crystal	case	theory	remark	result
the reaction C2H5* → C2H4* + H* on Ru(10-15)	-	r2SCAN+rVV10//rev-vdW-DF2	the same calculation in rev-vdW-DF2 missed its lab check	intrinsic activation energy of the surface step, from the adsorbed reactant 0.10 eV
surface reaction NH2NH_ads → NH2N_ads + H_ads on single-crystal Mo(110)	-	r2SCAN+rVV10//rev-vdW-DF2	the same calculation in rev-vdW-DF2 missed its lab check	intrinsic activation energy of the surface step, from the adsorbed reactant 1.06 eV
reaction Pt(MeCp)(CH3)3* → Pt(MeCp)(CH2)(CH3)2* + H* on Pt(111)	-	RPBE//rev-vdW-DF2	the reactant is unbound in this method, so this means little	intrinsic activation energy of the surface step, from the adsorbed reactant 0.78 eV
reaction Co(EtCp)2* → Co(cyclo[C(CHCH3)CHCHCHCH])(EtCp)* + H* on Co(0001)	-	RPBE//rev-vdW-DF2	the reactant is unbound in this method, so this means little; the top lies below the separated reactants or products	intrinsic activation energy of the surface step, from the adsorbed reactant 0.98 eV
surface reaction CHNH* → HCN* + H* on the Si-terminated PtSi(011) surface (axes b < a < c)	-	optB88-vdW//rev-vdW-DF2	the same calculation in rev-vdW-DF2 missed its lab check	intrinsic activation energy of the surface step, from the adsorbed reactant 1.36 eV
reaction Ni(iPr-amd)* → Ni(CH3CH(CH3)NC(CH2)NCH(CH3)CH3)* + H* on Si-terminated NiSi2(111)	iPr-amd: N,N'-diisopropylacetamidinate	RPBE//rev-vdW-DF2	the barrier may be too low, as DFT didn't follow the whole path	intrinsic activation energy of the surface step, from the adsorbed reactant 1.70 eV
reaction AlH(N(CH3)2)2* → AlH(N(CH3)2)* + N(CH3)2* on Al-terminated θ-CuAl2(001)	-	rev-vdW-DF2	this method missed its lab check	intrinsic activation energy of the surface step, from the adsorbed reactant 0.54 eV; TS energy vs. gas-phase reactant -2.13 eV
elementary step cyclo[CCCH2CH2CHCHCHCH2]* → cyclo[CCCH2CH2CCHCHCH2]* + H* on the Rh(211) surface	-	rev-vdW-DF2	this method missed its lab check	intrinsic activation energy of the surface step, from the adsorbed reactant 0.83 eV
OH_ads → H_ads + O_ads on NiAl(110), Al/Ni-terminated	-	rev-vdW-DF2	this method missed its lab check	intrinsic activation energy of the surface step, from the adsorbed reactant 0.88 eV
reaction Ti(N(CH3)2)2(C2H5)Cl* → Ti(N(CH3)2)2(C2H4)Cl* + H* on Al-terminated γ-TiAl(110)	-	RPBE//rev-vdW-DF2	further bonds break past the saddle	intrinsic activation energy of the surface step, from the adsorbed reactant 0.59 eV
CHNC(CH3)NCH(a) → CHNC(CH3)NC(a) + H(a) on CoAl(110)-Al/Co	-	r2SCAN+rVV10//rev-vdW-DF2	the same calculation in rev-vdW-DF2 missed its lab check; the slab's lower magnetic state isn't used	intrinsic activation energy of the surface step, from the adsorbed reactant 0.39 eV
dissociation of SiH3OC(CH3)(CHC(CH3)(O))* into acac* and SiH3* on Ru/Si-terminated RuSi(110) (CsCl structure)	acac: acetylacetonate	rev-vdW-DF2	this method missed its lab check; a lower, chelated state may have been missed; it probably has a faster way to split	intrinsic activation energy of the surface step, from the adsorbed reactant 0.86 eV
surface step Al(Me-amd)(C2H5)2(ads) → Al(Me-amd)(C2H5)(ads) + C2H5(ads) on the Al/Ir termination of IrAl(110)	Me-amd: N,N'-dimethylacetamidinate	r2SCAN+rVV10//rev-vdW-DF2	the same calculation in rev-vdW-DF2 missed its lab check	intrinsic activation energy of the surface step, from the adsorbed reactant 0.05 eV; TS energy vs. gas-phase reactant -2.40 eV
reaction Ir(acac)(CO)2* → Ir(CH3C(O)CHC(CH2)O)(CO)2* + H* on Si-terminated IrSi(011) (axes b < a < c)	acac: acetylacetonate	r2SCAN+rVV10//rev-vdW-DF2	the same calculation in rev-vdW-DF2 missed its lab check	intrinsic activation energy of the surface step, from the adsorbed reactant 0.35 eV; TS energy vs. gas-phase reactant -3.00 eV
reaction Ta((CH3)3CN)(CH3NCH2)(N(CH3)2)2* → Ta((CH3)3CN)(N(CH3)2)2* + CH3NCH2* on N-terminated ε-TaN(10-11)	-	rev-vdW-DF2	this method missed its lab check	intrinsic activation energy of the surface step, from the adsorbed reactant 0.26 eV
reaction Hf(N(CH3)2)2(NH3)* → Hf(N(CH3)2)2(NH2)* + H* on Hf/N-terminated HfN(100)	-	RPBE//rev-vdW-DF2	the program warned about an electronic state; the barrier may be too low, as DFT didn't follow the whole path	intrinsic activation energy of the surface step, from the adsorbed reactant 0.56 eV